First-principles data

Task: estimate the GAM result for rhombohedral Zn3Cd4S5Te2 (space group R3m).
Answer: theoretical energy of the lowest unoccupied state relative to the highest occupied state 0.000 eV

Task: estimate the HSE06 result for Bi substituting for Sn (site 2 of 3) in Pb2Sn3HgS6 (space group P1) (1 in 9).
Answer: theoretical energy of the lowest unoccupied state relative to the highest occupied state 0.000 eV

Q: What does r2SCAN+D3(BJ) give for a Sn_Cu center in monoclinic CuO2F2 (space group C2/m) (25% Sn)?
A: The theoretical energy of the lowest unoccupied state relative to the highest occupied state is 0.000 eV.

Q: What does PBEsol give for Mg substituting for Cu (site 1 of 2) in Cu2NiSnO4 (space group P2/m) (1 in 8) (remark: doubtful: the moment doesn't fit the electron count, so bands are partly filled on this k-mesh)?
A: The theoretical energy of the lowest unoccupied state relative to the highest occupied state is 0.000 eV.

Q: What does HSE06 give for rhombohedral GaCoCr2O6 (space group R3)?
A: The theoretical energy of the lowest unoccupied state relative to the highest occupied state is 2.790 eV and the maximum atom-resolved spin moment is 2.884 μ_B.

Task: estimate the HSE06 result for a neutral Li_i center in trigonal Zn3HgCd2S6 (space group P3m1) (36-atom cell).
Answer: theoretical energy of the lowest unoccupied state relative to the highest occupied state 0.000 eV

Task: estimate the HSE06 result for Nb substituting for Si in Si (space group Ia-3) (1 in 64).
Answer: theoretical energy of the lowest unoccupied state relative to the highest occupied state 0.000 eV

Task: estimate the DD-PBE0 result for orthorhombic VMgO3 (space group Cmcm).
Answer: theoretical energy of the lowest unoccupied state relative to the highest occupied state 5.077 eV and maximum atom-resolved spin moment 0.794 μ_B

Task: estimate the HSE06 result for a Se_Cu center in chalcopyrite copper gallium ditelluride (1 in 16).
Answer: theoretical energy of the lowest unoccupied state relative to the highest occupied state 0.688 eV, net spin magnetic moment per cell 1 μ_B and maximum atom-resolved spin moment 0.280 μ_B

Q: What does PBEsol give for a Ge_N center (site 1 of 4) in rhombohedral AlSc6N7 (space group R-3m) (4.76% Ge)?
A: The theoretical energy of the lowest unoccupied state relative to the highest occupied state is 0.000 eV.

Task: estimate the HSEsol result for a neutral Vac_V center in a sheet of CdVI4 (36-atom cell).
Answer: theoretical energy of the lowest unoccupied state relative to the highest occupied state 1.242 eV, net spin magnetic moment per cell 13 μ_B and maximum atom-resolved spin moment 2.821 μ_B

Q: What does HSE06 give for N substituting for O (site 3 of 4) in ZnO (space group R3m) (25% N)?
A: The theoretical energy of the lowest unoccupied state relative to the highest occupied state is 0.000 eV.

Q: What does HSE06 give for Bi substituting for Cd in Cd2Sn2AsSb3 (space group C2) (1 in 8)?
A: The theoretical energy of the lowest unoccupied state relative to the highest occupied state is 0.000 eV.

Task: estimate the N12 result for a neutral Y_Ga center in monoclinic GaYI4 (space group C2/m) (36-atom cell).
Answer: theoretical energy of the lowest unoccupied state relative to the highest occupied state 0.000 eV

Task: estimate the PBEsol result for Y substituting for Sr in SrSc2Te4 (space group P21/m) (1 in 4).
Answer: theoretical energy of the lowest unoccupied state relative to the highest occupied state 0.000 eV

Task: estimate the HSE06 result for a neutral V_As center (site 2 of 3) in monoclinic Al5GaAs3Sb3 (space group Pm) (24-atom cell) (remark: doubtful: the moment doesn't fit the electron count, so bands are partly filled on this k-mesh).
Answer: theoretical energy of the lowest unoccupied state relative to the highest occupied state 0.000 eV, net spin magnetic moment per cell 0.750 μ_B and maximum atom-resolved spin moment 0.057 μ_B